Computed values

When substitutional Al on Ni sites at the Σ27 (1 -4 1)/(-11 -4 5) asymmetric grain boundary (35.4°) of CsCl-type NiAl (lowest arrangement found, 7.66 antisite atoms per nm²) is calculated with PBEsol + Landauer transport (remark: the same calculation in r2SCAN missed its lab check on pure metals' clean boundaries; includes any change in the boundary's own structure; may depend on the cell's size), the specific resistance added to the clean boundary's is 0.491 fΩ m².
When C at the (114)[1-10] Σ9 STGB of bcc W (interstitial, 2.35 solute atoms per nm²) is calculated with PBEsol+SOC + Landauer transport (remark: the same calculation in r2SCAN missed its lab check on pure metals' clean boundaries; the functionals differ widely on the added resistance; may not be converged), the specific resistance added to the clean boundary's is 0 fΩ m², the specific resistance is 1.60 fΩ m², the mean electron reflection probability is 56.3 % and the Landauer conductance per area is 0.3527 ×10¹⁵ S/m².
When the fcc Ir Σ7(321)[-111] symmetric tilt GB with Cl solute (substituting for Ir, 1.21 solute atoms per nm²) is calculated with PBEsol+SOC + Landauer transport (remark: the same calculation in r2SCAN missed its lab check on pure metals' clean boundaries; may not be converged), the specific resistance added to the clean boundary's is 0.010 fΩ m², the specific resistance is 0.753 fΩ m², the mean electron reflection probability is 59.0 % and the Landauer conductance per area is 0.7838 ×10¹⁵ S/m².
We ran PBEsol + Landauer transport on O at the Σ3 STGB (boundary plane (111), tilt axis [1-10]) in bcc Mo (interstitial, 1.45 solute atoms per nm²) (remark: the same calculation in r2SCAN missed its lab check on pure metals' clean boundaries; may not be converged) and found that its specific resistance added to the clean boundary's is 0.036 fΩ m², its specific resistance is 0.805 fΩ m², its mean electron reflection probability is 50.2 % and its Landauer conductance per area is 0.6237 ×10¹⁵ S/m².
When H at the Σ9 (221)[1-10] symmetric tilt boundary in face-centred cubic Cu (interstitial, 5.21 solute atoms per nm²) is calculated with LAK + Landauer transport (remark: the same calculation in r2SCAN missed its lab check on pure metals' clean boundaries), the specific resistance added to the clean boundary's is 0.149 fΩ m², the specific resistance is 0.402 fΩ m², the mean electron reflection probability is 31.4 % and the Landauer conductance per area is 0.7804 ×10¹⁵ S/m².
We ran PBEsol + Landauer transport on B at the Σ5 (210)[001] symmetric tilt grain boundary in fcc Rh (interstitial, 3.1 solute atoms per nm²) (remark: the same calculation in r2SCAN missed its lab check on pure metals' clean boundaries; may not be converged) and found that its specific resistance added to the clean boundary's is 0.037 fΩ m², its specific resistance is 0.355 fΩ m², its mean electron reflection probability is 45.4 % and its Landauer conductance per area is 1.280 ×10¹⁵ S/m².
When the Sn-decorated (10-12)[1-210] symmetric tilt grain boundary in hcp Ru (substituting for Ru, 1.46 solute atoms per nm²) is calculated with PBEsol + Landauer transport (remark: the same calculation in r2SCAN missed its lab check on pure metals' clean boundaries; may not be converged), the specific resistance added to the clean boundary's is 0.063 fΩ m², the specific resistance is 0.607 fΩ m², the mean electron reflection probability is 51.3 % and the Landauer conductance per area is 0.8443 ×10¹⁵ S/m².
We ran r2SCAN + Landauer transport on the Σ3 (111) symmetric tilt grain boundary about the [1-10] axis in CsCl-type RuAl, with an interstitial B (1.62 solute atoms per nm²) (remark: this method missed its lab check on pure metals' clean boundaries; the solute changed the boundary's structure; may not be converged) and found that its specific resistance added to the clean boundary's is 0.24 fΩ m², its specific resistance is 1.75 fΩ m², its mean electron reflection probability is 70.8 % and its Landauer conductance per area is 0.4052 ×10¹⁵ S/m².
We ran PBEsol + Landauer transport on magnesium on the Al sublattice at the Σ5 (210)[001] symmetric tilt grain boundary in L1₂-ordered Al3Sc (0.89 solute atoms per nm²) (remark: the same calculation in r2SCAN missed its lab check on pure metals' clean boundaries; may not be converged) and found that its specific resistance added to the clean boundary's is 0.1 fΩ m², its specific resistance is 1.58 fΩ m², its mean electron reflection probability is 47.7 % and its Landauer conductance per area is 0.3026 ×10¹⁵ S/m².